compound, space group, functional, magnetic moment [μB per atom]
CsYbBr3, Pm-3m, r2SCAN+rVV10, 0.00
CaNiAs, I41md, r2SCAN, 0.00
ScCu2Tl, Fm-3m, r2SCAN, 0.00
LiCaLaN2, P3m1, r2SCAN+rVV10, 0.00
Cd3Po2S, Imm2, r2SCAN, 0.00
La2Cu2I, P-6m2, r2SCAN, 0.00
RhPb2, I4/mmm, r2SCAN+rVV10, 0.13
ThRuBe, P-6m2, r2SCAN+rVV10, 0.00
PtCd4, Im-3m, PBEsol, 0.00
Hg2SnCl6, P-1, r2SCAN, 0.00
YZnSi, P-6m2, r2SCAN+rVV10, 0.00
Tl2HgS2, Pbam, r2SCAN+rVV10, 0.00
ferroelastic trilead bis(orthophosphate), -, r2SCAN+rVV10, 0.00
NaInS2, R-3m, HSE06, 0.00
PaCuP2, P3m1, r2SCAN, 0.00
titanium(III) phosphide (TiP), P63/mmc, PBEsol, 0.00
CaAlSiH, P3m1, r2SCAN+rVV10, 0.00
2H-LiNbS2, P63/mmc, r2SCAN+rVV10, 0.00
bismuth(II) oxide (BiO), P-3m1, r2SCAN+rVV10, 0.00
AgLaO2, R-3m, r2SCAN, 0.00
YSeS, P4/nmm, r2SCAN+rVV10, 0.00
Ba2As, I4/mmm, r2SCAN+rVV10, 0.00
RbIO4, I41/a, r2SCAN, 0.00
Ba2SnI6, P31m, r2SCAN+rVV10, 0.00
SrCaPd2H2, P4mm, r2SCAN, 0.00
layered Li2MnO3, -, r2SCAN, 0.00
strontium metaplumbate (SrPbO3), R3c, r2SCAN+rVV10, 0.00
La4Si3, Cmcm, r2SCAN, 0.00
Mg2BC, P63/mmc, r2SCAN+rVV10, 0.00
BaCeNi2Si2, P-3m1, PBE, 0.00
L12 lanthanum tristannide, Pm-3m, r2SCAN, 0.00
NaBeAs, P63/mmc, r2SCAN, 0.00